transition-state theory on rev-vdW-DF2//r²SCAN+rVV10 predicts that the reaction O-H* + MoF6 → O-MoF5* + HF at a full inhibitor layer of bis(dimethylamino)dimethylsilane (bound by SiMe2(NMe2)2 + H* → SiC4H12N* + C2H7N; 2.1 per nm²), less one molecule per cell, on amorphous SiO2 with 4.1 OH per nm² (1.45 nm² cell, gas at 10 Pa) (remark: not checked against measurements; its electronic state is in doubt; one patch of a glass that a learned potential made; the reference layer relaxed to a lower form; the slab has a lower form; with estimated vibrations) has a Arrhenius activation energy of the reaction from the adsorbed state (400 °C) of 1.04 eV and a log10 of the rate constant of the reaction from the adsorbed state in s⁻¹ (400 °C) of 4.3.